First-principles data

We ran PBEsol on the (001) cubic Hf4AuS8 surface in F-43m, no. 216 (10.4 Å thick film) and found that its average nearest-neighbor distance ⟨d_NN⟩ is 2.405 angstrom, its film thickness t from the outermost nuclear positions is 8.538 angstrom and its separation of the closest pair of atoms is 2.241 angstrom. We ran LDA on orthorhombic NaLiTe in Pnma, no. 62 and found that its theoretical band-gap energy is 2.18 eV. When rhombohedral LiFeSnPbO6 in R3, no. 146 is calculated with HSE06 (remark: doubtful: the run may have ended in a false, metastable or unconverged electronic or spin state), the magnetic moment per atom is 0.10 μB per atom. When Cu substituting for Zn in CaZnSi in P63/mmc (1 in 8) is calculated with PBEsol, the DOS near E_F (about ±0.4 eV) is 0.247 states/eV per atom. We ran r2SCAN on trigonal LiGeBiTe3 in P3m1, no. 156 and found that its directionally averaged hole effective mass (harmonic mean) is 0.368 m_e. We ran PBEsol on a neutral arsenic-on-rhodium antisite (AsRh) in cubic ZrRhAs in F-43m, no. 216 (24-atom supercell, elemental reference states) and found that its E_f is 4.32 eV. When the (11-20) surface of AuAg4In in P3m1 (4.4 Å film) is calculated with HSEsol (remark: doubtful: it includes the strain energy of another functional's geometry), the surface energy γ is 0.96 J/m^2. We ran r2SCAN+rVV10 on PbGeTeO6 in P312 and found that its conduction-band effective mass is 0.43 m_e. We ran PBEsol+DMFT on FeGa3 in P42/mnm and found that its largest lasting magnetic moment of any d shell in the paramagnetic regime is 0.078 μB and its largest instantaneous d-shell moment m_inst is 1.638 μB. When the (010) monoclinic LiCaGaN2 surface in P21/c, no. 14 (3.4 Å thick film) is calculated with PET-OMat-S (machine-learned potential), the surface energy γ is 1.09 J/m^2. We ran SCAN+rVV10 on a neutral silicon vacancy (VSi) (4-fold site) in monoclinic YPtSi2 in P21/m, no. 11 (32-atom supercell, elemental reference states) (remark: doubtful: it includes the strain energy of another functional's geometry) and found that its E_f is 2.01 eV. When oxygen-site bromine (BrO) (site 2 of 2) in rhombohedral Sc3AlO6 in R-3, no. 148 (sublattice concentration 1/24) is calculated with r2SCAN+rVV10, the net spin magnetisation per cell is 1 μB and the largest on-site spin moment is 0.202 μB. We ran BEEF-vdW on tetragonal Pt8Pd in I4/mmm, no. 139 and found that its theoretical band-gap energy is 0.00 eV. When indium-site gallium (GaIn) in cubic PtIn2 in Fm-3m, no. 225 (2.5% Ga substitution) is calculated with HSE06, the DOS near E_F (about ±0.4 eV) is 0.339 states/eV per atom. We ran r2SCAN+rVV10 on lead-site tin (SnPb) (5-fold site) in monoclinic ordered Cs0.75Na0.25Pb in P21/m, no. 11 (sublattice concentration 1/16) and found that its substitution energy is -0.02 eV. When the (11-20) hexagonal Ag3Cu surface in P-6m2, no. 187 (8.4 Å thick film) is calculated with PBEsol, the work function Φ is 4.30 eV.